First-principles data

[DFT-PBEsol] a 2-atom Re cluster on Rh(111), lowest flat-lying form: minimum Re–Re distance within the cluster = 2.29 angstrom, d_min(Rh_surf) = 2.32 angstrom, sum of the Bader charges of the cluster atoms = 0.57 e, net spin magnetization of the cluster by Hirshfeld partitioning = 0.0 μB, E_adh, frozen free-cluster reference (positive = bound) = 9.29 eV
[RPBE] Re3/Co(0001), most stable horizontal arrangement: minimum Re–Re distance within the cluster = 2.43 angstrom, d_min(Co_surf) = 2.41 angstrom, sum of the Bader charges of the cluster atoms = 0.08 e, net spin magnetization of the cluster by Hirshfeld partitioning = 1.2 μB, E_adh, frozen free-cluster reference (positive = bound) = 9.14 eV
[r2SCAN+rVV10] a 2-atom Re cluster on monolayer 1T-HfS2, lowest heaped or upright form: minimum Re–Re distance within the cluster = 2.19 angstrom, d_min(S_surf) = 2.33 angstrom, sum of the Bader charges of the cluster atoms = 0.61 e, net spin magnetization of the cluster by Hirshfeld partitioning = 2.2 μB, E_adh, frozen free-cluster reference (positive = bound) = 4.49 eV
[r2SCAN+rVV10] 4-atom Re cluster on bare CoSi2(111), ending in a Si-Co-Si trilayer, most stable horizontal arrangement (remark: the program warned about an electronic state; the flat form isn't level): minimum Re–Re distance within the cluster = 2.46 angstrom, d_min(Si_surf) = 2.37 angstrom, sum of the Bader charges of the cluster atoms = -1.06 e, net spin magnetization of the cluster by Hirshfeld partitioning = 1.7 μB, E_adh, frozen free-cluster reference (positive = bound) = 18.39 eV